DFT results

At the r2SCAN+rVV10 level, Tl4I3F (Immm, No. 71) shows an electron mass (along b) of 0.21 m_e, an electron mass (along a) of 0.29 m_e and an electron mass (along c) of 0.39 m_e.
According to r2SCAN, Sr12Au5In (Immm, No. 71) has an energy of formation of -0.53 eV/atom.
At the r2SCAN level, MnFe15 (Pm-3m, No. 221) shows an absorption of a small sphere in water (400 to 700 nm) of 15 μm²/μm³ and an absorption of a small sphere in water (700 to 1350 nm) of 4.0 μm²/μm³.
At the r2SCAN level, Ti2CoNi (P4/mmm, No. 123) shows an interband ε2 (0.5 eV) of 99, an interband ε2 (0.75 eV) of 48, an interband ε2 (1 eV) of 30, an interband ε2 (1.25 eV) of 22, an interband ε2 (1.5 eV) of 16 and an interband ε2 (2 eV) of 14.
At the HSE06 level, Li2NiZrO4 (I-4m2, No. 119) shows a computed band gap of 4.29 eV.
According to r2SCAN+rVV10, C7H11Cl3O (P-1, No. 2) has an electron density of states mass of 9.1 m_e, an effective density of conduction states at 300 K of 6.9e+20 per cm³, a distance to the next conduction band of 0.00 eV, a hole mass of 49 m_e, a hole density of states mass of 16 m_e and an effective density of valence states at 300 K of 1.7e+21 per cm³.
According to r2SCAN+rVV10, BaMgSe2 (Cmcm, No. 63) has a hole mass (along c) of 0.30 m_e, a hole mass (along b) of 2.4 m_e and a hole mass (along a) of 5.0 m_e.
At the r2SCAN level, LaPtIn4 (Cmcm, No. 63) shows a resistivity times mean free path along worst axis of 30.2 ×10⁻¹⁶ Ω m².
At the r2SCAN level, MgRh2Ga2 (P4/mbm, No. 127) shows an energy of formation of -0.68 eV/atom.
According to r2SCAN, Fr2CaZn3F12 (R-3m) has a magnetisation of 0.079 T and a spin polarisation at Fermi level of -100 %.
At the r2SCAN level, the 197Au nuclear gamma resonance (NGR) spectrum of AuIn5S8 (F-43m, No. 216) shows a quadrupole splitting (Au) of 0.00 mm/s.
At the r2SCAN level, Sr4NiRh2C5 (C2/m) shows a reflectance (450 nm) of 33 %, a reflectance (550 nm) of 33 %, a reflectance (633 nm) of 34 % and a reflectance (650 nm) of 35 %.
According to r2SCAN, Ca2Cu (C2/m, No. 12) has a unscreened plasma energy of free electrons of 3.75 eV, a least unscreened plasma energy over polarisations of 3.25 eV, a lowest plasmon of 9.57 eV, a plasmonic quality −ε1/ε2 at 633 nm of 1.6, a sunlight absorbed by an opaque piece of 27 % and a daylight through a 10 nm film of 56 %.
At the r2SCAN level, Y4Ru3Au (P4/mmm, No. 123) shows a reflectance (450 nm) of 42 %, a reflectance (550 nm) of 46 %, a reflectance (633 nm) of 56 % and a reflectance (650 nm) of 58 %.
According to r2SCAN+rVV10, FrHgAmSe3 (Cmcm, No. 63) has a net moment of 1.00 μB/atom.
According to r2SCAN+rVV10, RbKPdAs (Ama2, No. 40) has a resistivity times mean free path along worst axis of 956 ×10⁻¹⁶ Ω m² and a spin polarisation of current of -29 %.